Simulation summary

DFT (r2SCAN) predicts that hexagonal Fe₆ZnGe₆ [P6/mmm, no. 191] has a magnetic moment of 0.0 Bohr magnetons per atom.

DFT (r2SCAN) gives monoclinic CsEu(NH₂)₃ [C2/c, no. 15] a magnetic moment of 0.6 Bohr magnetons per atom.

r²SCAN+U gives orthorhombic Ac₂MnFeO₆ [Cmmm, no. 65] a magnetic moment of 0.0 Bohr magnetons per atom.

DFT (r2SCAN) gives rhombohedral NaLi₂PuCl₆ [R3, no. 146] a magnetic moment of 0.5 Bohr magnetons per atom.